DFT results

tetragonal CaSn3Se2S2 [P4/mmm]; PBEsol (remark: doubtful: the cell and its end members may not have kept one structure); ΔE_mix vs. Pm-3m CaSn3Se4 and Pm-3m CaSn3S4 18.23 meV/atom